According to HSE06 on r2SCAN+rVV10 geometries, cubic (zinc blende) Zn0.67Mg0.33O with 8.33 cation% substitutional Na and compensating O vacancies (4.17% of O sites) (zero pressure, one Zn28Mg16Na4O46 SQS) (remark: not checked against measurements) has a valence band offset relative to the wurtzite phase (anion-aligned) of 0.10 eV and an E_CBM − E_CBM(wurtzite), aligned at the anions of -0.13 eV.
According to HSE06 on r2SCAN+rVV10 geometries, zinc blende ZnS with Cd on 4.17% of the cation sites (stress-free, one quasi-random Zn46Cd2S48 cell) (remark: not checked against measurements) has a valence band offset relative to the wurtzite phase (anion-aligned) of -0.02 eV and an E_CBM − E_CBM(wurtzite), aligned at the anions of -0.08 eV.
According to HSE06 on r2SCAN+rVV10 geometries, layered hexagonal (held flat) AlN with Ga on 12.5% of the cation sites and Y on 12.5% of the cation sites (stress-free, one quasi-random Al36Ga6Y6N48 cell) (remark: not checked against measurements) has a valence band offset relative to the wurtzite phase (anion-aligned) of 0.99 eV and an E_CBM − E_CBM(wurtzite), aligned at the anions of 0.13 eV.
At the HSE06 on r2SCAN+rVV10 geometries level, planar-constrained hexagonal h-Zn0.67Mg0.33O doped with In on 8.33% of cation sites and charge-balanced by 4.17% cation vacancies (zero pressure, one Zn26Mg16In4O48 SQS) (remark: not checked against measurements) shows a valence band offset relative to the wurtzite phase (anion-aligned) of 0.05 eV and an E_CBM − E_CBM(wurtzite), aligned at the anions of 0.09 eV.
According to HSE06 on r2SCAN+rVV10 geometries, zinc and silicon co-doped Al0.67Sc0.33N, rocksalt phase, at 2.08% and 2.08% of the cation sites, respectively (zero pressure, one Al30Sc16SiZnN48 SQS) (remark: not checked against measurements) has a valence band offset relative to the wurtzite phase (anion-aligned) of 0.85 eV and an E_CBM − E_CBM(wurtzite), aligned at the anions of -0.96 eV.
According to HSE06 on r2SCAN+rVV10 geometries, sphalerite-structure AlN:(Li,Ta) with 8.33 at.% Li and 8.33 at.% Ta relative to all cations (zero pressure, one Al40Li4Ta4N48 SQS) (remark: not checked against measurements) has a valence band offset relative to the wurtzite phase (anion-aligned) of 0.42 eV and an E_CBM − E_CBM(wurtzite), aligned at the anions of 0.17 eV.
According to HSE06 on r2SCAN+rVV10 geometries, sphalerite-structure GaN:(Be,Ge) with 25 at.% Be and 25 at.% Ge relative to all cations (zero pressure, one Ga24Be12Ge12N48 SQS) (remark: not checked against measurements) has a valence band offset relative to the wurtzite phase (anion-aligned) of -0.27 eV and an E_CBM − E_CBM(wurtzite), aligned at the anions of -0.07 eV.
According to HSE06 on r2SCAN+rVV10 geometries, sphalerite-structure GaN:(Mg,W) with 12.5 at.% Mg and 4.17 at.% W relative to all cations (zero pressure, one Ga40Mg6W2N48 SQS) (remark: not checked against measurements) has a valence band offset relative to the wurtzite phase (anion-aligned) of 0.18 eV and an E_CBM − E_CBM(wurtzite), aligned at the anions of -0.18 eV.
At the HSE06 on r2SCAN+rVV10 geometries level, cubic (zinc blende) AlN with 12.5 cation% substitutional Ca and compensating N vacancies (4.17% of N sites) (zero pressure, one Al42Ca6N46 SQS) (remark: not checked against measurements) shows a valence band offset relative to the wurtzite phase (anion-aligned) of 0.21 eV and an E_CBM − E_CBM(wurtzite), aligned at the anions of 0.55 eV.
According to HSE06 on r2SCAN+rVV10 geometries, beryllium and titanium co-doped GaN, rocksalt phase, at 8.33% and 8.33% of the cation sites, respectively (zero pressure, one Ga40Be4Ti4N48 SQS) (remark: not checked against measurements) has a valence band offset relative to the wurtzite phase (anion-aligned) of 0.01 eV and an E_CBM − E_CBM(wurtzite), aligned at the anions of -0.35 eV.
At the HSE06 on r2SCAN+rVV10 geometries level, Si/C co-substituted zinc-blende Al0.75Sc0.25N with cation-site Si and anion-site C fractions of 8.33% and 8.33% respectively (zero pressure, one Al32Sc12Si4C4N44 SQS) (remark: not checked against measurements) shows a valence band offset relative to the wurtzite phase (anion-aligned) of -0.04 eV and an E_CBM − E_CBM(wurtzite), aligned at the anions of -0.65 eV.
At the HSE06 on r2SCAN+rVV10 geometries level, ZnS in the flat-layer P6_3/mmc-type hexagonal structure (planarity imposed), 50% of cation sites occupied by Cd (zero pressure, one Zn24Cd24S48 SQS) (remark: not checked against measurements) shows a valence band offset relative to the wurtzite phase (anion-aligned) of -0.09 eV and an E_CBM − E_CBM(wurtzite), aligned at the anions of -0.36 eV.
According to HSE06 on r2SCAN+rVV10 geometries, GaN in the flat-layer P6_3/mmc-type hexagonal structure (planarity imposed), 8.33% of cation sites occupied by Cr (zero pressure, one Ga44Cr4N48 SQS) (remark: not checked against measurements) has a valence band offset relative to the wurtzite phase (anion-aligned) of -0.53 eV and an E_CBM − E_CBM(wurtzite), aligned at the anions of 0.00 eV.
According to HSE06 on r2SCAN+rVV10 geometries, layered hexagonal (held flat) GaN with Sr on 8.33% of the cation sites and Hf on 8.33% of the cation sites (stress-free, one quasi-random Ga40Sr4Hf4N48 cell) (remark: not checked against measurements) has a valence band offset relative to the wurtzite phase (anion-aligned) of 0.31 eV and an E_CBM − E_CBM(wurtzite), aligned at the anions of -0.11 eV.
According to HSE06 on r2SCAN+rVV10 geometries, rock salt AlN with P on 2.08% of the anion sites (stress-free, Al48PN47 cell) (remark: not checked against measurements) has a valence band offset relative to the wurtzite phase (anion-aligned) of 0.43 eV and an E_CBM − E_CBM(wurtzite), aligned at the anions of 0.80 eV.
At the HSE06 on r2SCAN+rVV10 geometries level, indium and gadolinium co-doped AlN, rocksalt phase, at 4.17% and 4.17% of the cation sites, respectively (zero pressure, one Al44In2Gd2N48 SQS) (remark: not checked against measurements; 4f levels left out) shows a valence band offset relative to the wurtzite phase (anion-aligned) of 0.75 eV and an E_CBM − E_CBM(wurtzite), aligned at the anions of 0.76 eV.
At the HSE06 on r2SCAN+rVV10 geometries level, layered hexagonal phase of Al0.75Sc0.25N containing zinc at 4.17% and hafnium at 4.17% of the cation sites, constrained to stay flat (zero pressure, one Al32Sc12Hf2Zn2N48 SQS) (remark: not checked against measurements) shows a valence band offset relative to the wurtzite phase (anion-aligned) of 0.88 eV and an E_CBM − E_CBM(wurtzite), aligned at the anions of -0.24 eV.
According to HSE06 on r2SCAN+rVV10 geometries, BeO in the flat-layer P6_3/mmc-type hexagonal structure (planarity imposed), 25% of cation sites occupied by Mg (zero pressure, one Be36Mg12O48 SQS) (remark: not checked against measurements) has a valence band offset relative to the wurtzite phase (anion-aligned) of 0.49 eV and an E_CBM − E_CBM(wurtzite), aligned at the anions of -0.56 eV.
According to HSE06 on r2SCAN+rVV10 geometries, sphalerite-structure AlN:(Zn,Ge) with 12.5 at.% Zn and 12.5 at.% Ge relative to all cations (zero pressure, one Al36Zn6Ge6N48 SQS) (remark: not checked against measurements) has a valence band offset relative to the wurtzite phase (anion-aligned) of -0.20 eV and an E_CBM − E_CBM(wurtzite), aligned at the anions of -0.11 eV.
According to HSE06 on r2SCAN+rVV10 geometries, magnesium and zirconium co-doped Al0.75Sc0.25N, rocksalt phase, at 2.08% and 2.08% of the cation sites, respectively (zero pressure, one Al34Sc12ZrMgN48 SQS) (remark: not checked against measurements) has a valence band offset relative to the wurtzite phase (anion-aligned) of 1.00 eV and an E_CBM − E_CBM(wurtzite), aligned at the anions of -0.99 eV.
According to HSE06 on r2SCAN+rVV10 geometries, rock salt AlN with Mg on 25% of the cation sites and Hf on 25% of the cation sites (stress-free, one quasi-random Al24Mg12Hf12N48 cell) (remark: not checked against measurements) has a valence band offset relative to the wurtzite phase (anion-aligned) of 0.50 eV and an E_CBM − E_CBM(wurtzite), aligned at the anions of -0.82 eV.
At the HSE06 on r2SCAN+rVV10 geometries level, sphalerite-structure AlN:(Mg,Zr) with 25 at.% Mg and 25 at.% Zr relative to all cations (zero pressure, one Al24Mg12Zr12N48 SQS) (remark: not checked against measurements) shows a valence band offset relative to the wurtzite phase (anion-aligned) of -0.29 eV and an E_CBM − E_CBM(wurtzite), aligned at the anions of -0.67 eV.